First-principles data

## H_i in a-In-Mg-O (In:Mg = 5:1), 145-atom sample no. 2
DD-PBE0 + transition-state theory with r²SCAN prefactors results
remark: a learned potential made the glass; the activation energy is too high, to judge by measurements on In-Ga-Zn oxides
log10 diffusion coefficient (cm²/s) of the defect with charge +1 at T = 100 °C: -20.9
log10 diffusion coefficient (cm²/s) of the defect with charge +1 at T = 200 °C: -16.6
log10 diffusion coefficient (cm²/s) of the defect with charge +1 at T = 300 °C: -13.9
log10 diffusion coefficient (cm²/s) of the defect with charge +1 at T = 400 °C: -12.0